First-principles data

| Compound | Case | Method | Remark | Isotropic part of the ²⁹Si hyperfine tensor [MHz] | ²⁹Si anisotropic hyperfine parameter b (with A∥ = a + 2b) [MHz] |
|---|---|---|---|---|---|
| 4H-carborundum | Si-site vanadium complexed with a Si vacancy, 4H polytype, charge -1, spin 1, on the hexagonal site of Si and the quasi-cubic site of Si, about Cs symmetry, nucleus: Si with 4 C at 1.84 to 1.90 Å, 1.84 Å from the atom with the most spin, mean of 2 alike | r2SCAN on HSE06 geometries | the isotropic part lacks core polarization | 12.5 | -0.40 |
| elemental silicon | Ga on a lattice site complexed with Mn in an interstitial position, charge +1, spin 5/2, about C3v symmetry, nucleus: Si with 4 Si at 2.36 to 2.42 Å and 1 Mn at 2.82 Å, 2.82 Å from the atom with the most spin, mean of 3 alike | PBEsol on HSE06 geometries | the isotropic part lacks core polarization | -3.46 | -1.08 |